DFT results

Crystal; Space group; Theory; E_f [eV per atom]
CuAl2PN4; Pmn21; r2SCAN+rVV10; -1.1
CsRbSmYS4; Pmma, #51; r2SCAN; -2.1
GdSnI8O23F; P1, #1; r2SCAN; -0.7
LaPrSn6; P4/mmm, #123; r2SCAN; -0.5
YRu2Si2; I4/mmm, #139; r2SCAN; -1.0
ThHf2O6; P21/c; HSE06; -3.7
K2MgHg2S4; Ibam; r2SCAN+rVV10; -1.0
LaLu3Cr6O24; P-1; r2SCAN; -2.4
Sr15Be(O2)16; Cm, #8; r2SCAN0; -2.0
GaAlO3; Pna21; r2SCAN; -2.7
Mn32Co31; Im-3m, #229; r2SCAN; -0.1
Hf7Sn2N6; P-6m2; r2SCAN; -1.5